- InN (P63mc), slip by 1/3[-12-10] on (10-10), between atomic planes 2.08 Å apart, under 3% tensile strain along the plane's normal, counting the work against that constant stress: r2SCAN magnitude of the slip vector 3.548 Å
- substitutional Al on the Si sublattice at the Σ5 (210)/[001] STGB in fluorite NiSi2, areal solute density 1/1.30 nm⁻²: RPBE (remark: not checked against measurements; the cut leaves faces that lie above the crystal's plain ones) ΔW_sep per solute atom (Rice-Wang), solute at the most stable site of either fracture surface, negative for embrittlement 0.33 eV
- surface reaction CH3C* + O* ⟶ CH2C* + OH* on the Ru(0001) slab: harmonic transition-state theory on rev-vdW-DF2 (remark: this method missed its lab check on barriers) log10 of the forward rate coefficient in s⁻¹ per surface site at 200 °C, for unit coverages of the reactants -3.2, log10 of the forward rate coefficient in s⁻¹ per surface site at 300 °C, for unit coverages of the reactants -0.6, log10 of the forward rate coefficient in s⁻¹ per surface site at 400 °C, for unit coverages of the reactants 1.3, log₁₀(k_−1/s⁻¹), reverse step, per site with θ = 1 for each reacting adsorbate, T = 300 °C 5.3
- a-Al2O3 slab with 7.2 surface OH per nm², bis(tert-butylimido)bis(dimethylamido)molybdenum adsorbed on a full inhibitor layer of ethanol (bound by EtOH + OH* → C2H5O* + H2O; 5.4 per nm²), 1.11 nm² surface unit cell, gas-phase pressure of 10 Pa: transition-state theory on optB88-vdW//r²SCAN+rVV10 (remark: not checked against measurements; crowded by its periodic images; one patch of a glass that a learned potential made; the slab has a lower form; with estimated vibrations) log10(equilibrium coverage) of the molecularly adsorbed species at 250 °C, as a fraction of sites and with reactions neglected -5.1
- O-deficient t-ZrO2 (P42/nmc) with 1.56% of O sites vacant and uncompensated, Zr32O63 supercell in its lowest-energy orientation, clamped to the -2% biaxially strained (111) plane of the polar phase: r²SCAN+rVV10 (remark: not checked against measurements) minimum pseudocubic lattice parameter 5.061 Å, length of the middle pseudocubic axis 5.063 Å, longest pseudocubic axis 5.204 Å
- SiO2-covered Si(110), Si atom (bonded to 4 O at 1.57 to 1.74 Å; 2.4 Å from the defect's centre; 2.1 Å into the amorphous SiO2 from the interface) at interstitial H (charge +1; 3.0 Å into the amorphous SiO2 from the interface) in a stack: HSE06 ΔSCF (remark: atoms' shifts narrowly missed their lab check; one small model of the interface; the frozen core made Si's shifts 12% too large in test molecules) ΔBE (Si 2p, same atom, with defect minus without) 1.53 eV
- CH2-bridged OSG (SiCOH) with CH2 at 25% of the bridging sites (modeled as Si32C16O48H32), reaction Si-O + H2O → Si-OH + H-O of one molecule with one Si-O bond, attack on Si bonded to 2 O and 2 C, cleaving one typical 1.64 Å bond to O that bridges 2 Si at 131°: PBE0-D3(BJ) on r²SCAN+rVV10 geometries (remark: not checked against measurements; the glass is a bond-switching model) energy of the unreacted molecule adjacent to the bond vs. the isolated molecule and guest-free glass -0.55 eV
- ScRu3C (Pm-3m, No. 221), (110) single crystal, in-plane transport perpendicular to [001], fully diffuse surface scattering (p = 0): r²SCAN + a Boltzmann size-effect model (remark: not checked against measurements; its bulk resistivity comes from a calculation that missed its lab check) 295 K resistivity of a 5 nm-thick film 20.8 μΩ·cm, 295 K resistivity of a 10 nm-thick film 17.2 μΩ·cm, 295 K resistivity of a 20 nm-thick film 15.2 μΩ·cm
- gas-phase dissociation BMe(NEtMe) → BMe + NEtMe: ωB97M-V//ωB97X-D3(BJ) (remark: not checked against measurements) BDE at 0 K 3.98 eV
- amorphous In-Zn oxide (In:Zn = 1:1), Zn atom (bonded to 4 O at 1.91 to 2.07 Å) (the higher in coupling of 2 such), defect-free, quenched sample 4: HSE06 on r²SCAN geometries (remark: such values missed their lab check; a learned potential made the glass) ⁶⁷Zn quadrupolar coupling constant C_Q 21.2 MHz
- H2 on the mixed cobalt/silicon-terminated CoSi2 (110) surface: detailed balance with unit sticking on rev-vdW-DF2 (remark: this method missed its lab check on binding energies) log10(k_des/s⁻¹) at 200 °C 11.3, log10(k_des/s⁻¹) at 300 °C 11.8, log10(k_des/s⁻¹) at 400 °C 12.2
- ZnMe2 adsorbed on Si0.5Ge0.5(100)-(2×1), with one H on each dimer atom, coverage 0.82 per nm², reacted: split into ZnCH3 (on Ge) and CH3 (on Si), 1 Zn-C bond opened: rev-vdW-DF2//r²SCAN+rVV10 (remark: not checked against measurements; one random arrangement of the alloy; other products may be lower) reactive adsorption energy from the gas (negative if exothermic) -0.69 eV
- formation of [Ga(S2O3)(H2O)5]⁺ and H2O from [Ga(H2O)6]³⁺ and S2O3²⁻ in aqueous solution, ligand, in any protonation state: thiosulfate: r²SCAN-D4/SMD//B3LYP-D4 with 12 explicit outer waters (remark: the same calculation in ωB97M-V/SMD missed its lab check; the method's mean absolute error on like measurements is 1.9 log units) log10 of the association constant at 25 °C 1.0
- CsRh2As2 (I4/mmm, No. 139), geometry optimized at the r²SCAN level: LAK specific Sharvin conductance, (001) plane 0.0984 ×10¹⁵ S/m², specific Sharvin conductance, (100) plane 0.340 ×10¹⁵ S/m², specific Sharvin conductance, (110) plane 0.331 ×10¹⁵ S/m², specific Sharvin conductance, (101) plane 0.329 ×10¹⁵ S/m², specific Sharvin conductance, (111) plane 0.326 ×10¹⁵ S/m²
- amorphous SiO_x network with stoichiometry x = 1.75 (represented by Si40O70), reaction Si-Si + H2O → Si-OH + H-Si of one molecule with one Si-Si bond, minimum from a search over such bonds: rev-vdW-DF2 on r²SCAN+rVV10 geometries (remark: the same calculation in r2SCAN+rVV10 missed its lab check on reaction energies; the glass is a bond-switching model) ΔE_rxn (vs. free molecule + empty glass, negative = favourable) -0.35 eV
- amorphous In-Ga oxide (In:Ga = 2:1), O atom (bonded to 3 In and 1 Ga; 3.63 Å from the defect) at an O vacancy holding two H (charge 0; as two H on metals; the missing O was bonded to 4 In; nearest metals In at 2.1 Å, In at 2.2 Å, In at 2.6 Å, In at 2.6 Å and In at 3.5 Å): LAK on r²SCAN geometries (remark: such values missed their lab check; a learned potential made the glass) ¹⁷O QCC (C_Q) 2.39 MHz
- splitting of MoO2(CH3)I* into co-products MoO2I* and CH3* on the (321) face of molybdenum: optB88-vdW//rev-vdW-DF2 (remark: the same calculation in rev-vdW-DF2 missed its lab check; only an estimate, as no saddle converged) activation energy (Ea) relative to the adsorbed reactant state 0.66 eV
- SiH3SiHSiH3(ads) on (Ni,Si)-terminated NiSi(111) (Si precoverage = 2.6 atoms/nm²), in-plane cell area 1.16 nm²: rev-vdW-DF2 q_ads (Bader) 0.08 e, adsorption-induced work function shift Δφ -0.13 eV, top harmonic vibrational frequency of the adsorbed species 2155 cm^-1
- pristine Co(0001), reaction Ru(EtCp)2 → C14H17Ru* + H* (by C-H scission; Ru(EtCp)2 = bis(ethylcyclopentadienyl)ruthenium) at a full inhibitor layer of aniline (bound by aniline → C6H6N* + ½ H2; 2.0 per nm²), less one molecule per cell,, A = 1.47 nm² per cell: rev-vdW-DF2//r²SCAN+rVV10 (remark: not checked against measurements; an unconfirmed saddle) transition-state energy relative to the separated reactants -0.58 eV, activation barrier relative to the adsorbed state 0.29 eV, ΔETS, inhibited minus uninhibited surface, each at its best site -0.20 eV
- Hf0.5Zr0.5O2 (polar orthorhombic Pca2₁) doped with Mg on 3.12% of the cation sublattice and charge-balanced by vacancies on 1.56% of O sites, (111) film, +3% biaxial strain, one Zr16Hf15MgO63 SQS: r²SCAN+rVV10 (remark: not checked against measurements) unit-cell edge length a 5.313 Å, b-axis lattice parameter 5.106 Å, cell parameter c 5.116 Å
- wurtzite-structure GaN with 25% of its cation sites occupied by Yb, σ = 0, single SQS configuration, Ga36Yb12N48: HSE06 (remark: not checked against measurements) unit-cell edge length a 3.332 Å, cell parameter c 5.259 Å
- H_O (one H on an O site) in amorphous In-Ga-Zn oxide with In:Ga:Zn = 1:3:6, site average: r²SCAN + transition-state theory (remark: a learned potential made the glass; not checked against measurements) order of magnitude (log10) of the per-second rate of the lowest-barrier hop from H on metal to hydroxyl at 100 °C, charge +1 -1.6, order of magnitude (log10) of the per-second rate of the lowest-barrier hop from H on metal to hydroxyl at 250 °C, charge +1 2.5, order of magnitude (log10) of the per-second rate of the lowest-barrier hop from H on metal to hydroxyl at 400 °C, charge +1 4.9
- subsurface interstitial F under the Si-terminated C54-TiSi2(111) surface, axes a < b < c, 1.5 F atoms/nm², most stable site 2.15 to 4.3 Å deep: rev-vdW-DF2 (remark: the clean surface is partly reconstructed; a host atom moved far off its site) height h of F above the top atoms of the bare surface -3.94 Å, nearest F–Ti separation 2.03 Å, nearest F–Si separation 2.04 Å, Bader charge of the fluorine atom -0.88 e
- CH3C* dissociation into CH3* and C* on the Ru/Si-terminated (110) surface of CsCl-type RuSi: rev-vdW-DF2 (remark: not checked against measurements) reaction energy with each species adsorbed separately 0.90 eV
- bare monoclinic WO3(001), ordered monolayer of the carboxylic acid C11H5F17O2 (R-COOH → RCOO* + H*, R = 1H,1H,2H,2H-perfluorodecyl, H* on a surface anion), 3.69 molecules per nm², 2 per cell: optB88-vdW on rev-vdW-DF2 geometries (remark: this kind of calculation missed its lab check; such changes were mostly too negative; protons moved, so the layer isn't quite the equation's product) work function change upon coating (vacuum level shift, no band bending) -0.62 eV
- surface-hydroxylated m-ZrO2(-111) (4.5 OH_br/nm²), C atom (in C12H33HfN4; bonded to 2 H, N and C; one of 4 alike) of reacted Hf(NEtMe)4 (turned into C12H33HfN4 (with H from the slab, on O and Zr)), coverage 0.75 × 10¹⁴ cm⁻²: r²SCAN ΔSCF on r²SCAN+rVV10 geometries (remark: its lab check passed, but had no case like this; other products may be lower) C 1s binding energy (referenced to the vacuum level of the adsorbate-free surface, calibrated to one measured line) 290.36 eV
- amorphous Si3N4 surface with 4.3 NH2 nm⁻² and 4.3 NH nm⁻², reaction [C2H3O2]* + Ru(EtCp)(NC4H4) → EtCp* + [C2H3O2]Ru(NC4H4) (Ru(EtCp)(NC4H4) = (ethylcyclopentadienyl)(pyrrolyl)ruthenium) at a full inhibitor layer of acetic acid (bound by AcOH + NH2* → C2H3O2* + NH3; 4.3 per nm²), less one molecule per cell,, 1.16 nm² surface unit cell, gas-phase pressure of 10 Pa: transition-state theory on ωB97M-V//r²SCAN+rVV10 (remark: not checked against measurements; from a constrained structure, not a true saddle; its edge-sharing tetrahedra may be unusually reactive; one patch of a glass that a learned potential made; the final products' energy is unknown; the slab has a lower form; with estimated vibrations) lg(r_net / s⁻¹) per site, competing pathways excluded, T = 150 °C -52.2, lg(r_net / s⁻¹) per site, competing pathways excluded, T = 250 °C -42.5, lg(r_net / s⁻¹) per site, competing pathways excluded, T = 350 °C -36.0
- zinc-blende InP (F-43m), Sb on In's site, charge 0: r2SCAN (remark: such values missed their lab check, which had only other elements; one k-point can split like atoms by about 0.3 eV) initial-state ΔEB(P 2p) w.r.t. perfect crystal (avg. of 3 atoms at r = 2.7 Å from defect center, lower-valued of 2 site types at this r) -0.02 eV, initial-state P 2p core-level shift (CLS, binding-energy scale) from pristine bulk for one atom in the shell 2.7 Å from the defect center, higher in value of the shell's 2 site classes 0.19 eV, initial-state ΔEB(In 3d) w.r.t. perfect crystal (avg. of 8 atoms at r = 4.2 Å from defect center, lower-valued of 2 site types at this r) -0.01 eV, average initial-state In 3d core-level shift (CLS, binding-energy scale) from pristine bulk for 3 atoms in the shell 4.2 Å from the defect center, higher in value of the shell's 2 environments 0.07 eV, initial-state chemical shift of the P 2p binding energy with respect to the defect-free host, averaged over 3 atoms located 4.8 Å from the center of the defect 0.04 eV, initial-state ΔBE(P 2p) vs. defect-free crystal (single atom at r = 4.9 Å from defect center) 0.04 eV
- trigonal Te (P3121), interstitial N: r²SCAN+rVV10 (remark: the spin is unsure; a lower state may be missing) no. of unpaired e⁻ (charge +1) 0.0, no. of unpaired e⁻ (charge 0) 1, no. of unpaired e⁻ (charge -1) 0.0, N site-projected magnetic moment inside the PAW augmentation sphere, defect charge 0 0.30 μB
- formation of [TiO(H2PO4)2(H2O)3] and H2O from [TiO(HPO4)(H2O)4] and H3PO4 in aqueous solution, ligand, in any protonation state: phosphate: ωB97M-V/SMD//B3LYP-D4 with 12 explicit outer waters (remark: not checked against measurements, and ωB97M-V/SMD's mean absolute error on binding constants is 1.8 log units) log K value for the reaction at 25 °C 5.2, standard reaction free energy ΔG° at 25 °C -29.7 kJ mol⁻¹
- (111) surface of aluminum carrying 0.9 H per nm² on the terrace, etch step *Al + *H → AlH(g) (the Al is an adatom, and takes H from the terrace), surface area of 1.10 nm² per cell: rev-vdW-DF2//r²SCAN+rVV10 (remark: not checked against measurements) net reaction energy after product desorption 1.61 eV, E_rxn to the adsorbed product state -0.34 eV, desorption energy (E_des) of the gas-phase product 1.95 eV
- a-HfO2 slab with 6.7 surface OH per nm², reaction ZrCl4 → ZrCl3* + Cl*, A = 1.19 nm² per cell: HSE06-D3(BJ)//r²SCAN+rVV10 (remark: not checked against measurements; one patch of a glass that a learned potential made) ΔE, separated reactants → adsorbed products -2.52 eV